Compound	Space group	Case	Theory	Remark	Result
Fe2Co2Al7	C2/m	(010) surface, 7.4 Å film	MS1	-	D(E) averaged from about 0.2 eV below to about 0.2 eV above EF 0.337 states/eV per atom; degree of spin polarisation around EF 7.14 %; largest on-site spin moment 1.562 μB
Rb3Mn2Br7	#139	V(Rb)^0 (12-fold site), cell size N_atoms = 24	r²SCAN+rVV10	not the ground state	M_tot per cell 19 μB; largest on-site spin moment 4.480 μB
Au5Ag2Cu	C2/m	neutral Ag-on-Au antisite (next to 8 Au and 4 Cu), 32-atom cell	vdW-DF	-	D(E) averaged from about 0.4 eV below to about 0.4 eV above EF 0.276 states/eV per atom
Y3Ga2SnGe	#8	-	HSEsol	-	D(E) averaged from about 0.4 eV below to about 0.4 eV above EF 0.438 states/eV per atom; highest Γ-point phonon frequency of the simulation cell 259.8 cm^-1
Ga6PSb2As3	#1	-	HSE06	-	formation enthalpy -0.37 eV/atom
Ba4PBiO	#107	(100) slab, 12.8 Å slab	r²SCAN+rVV10	-	vacuum work function 2.61 eV
AgCd	#221	Li(Ag), doped with 12.5% lithium	r²SCAN	-	D(E) averaged from about 0.4 eV below to about 0.4 eV above EF 0.242 states/eV per atom
PtPd5GeSi2	#38	-	HSE06	-	calculated bandgap 0.00 eV